First-principles data

Crystal & Space group & Method & λ at the reflectance dip [nm] & Reflectivity at the dip [%] \\
\hline
Ag2BaGeTe4 & I222 & r2SCAN+rVV10 & 430 & 31 \\
PdRuZr2 & P4/mmm & r²SCAN & 410 & 40 \\
NbO3Sr & Cmcm & r²SCAN & 440 & 12 \\
Au3Ga4La2Pd & P-4m2 & r²SCAN & 400 & 37 \\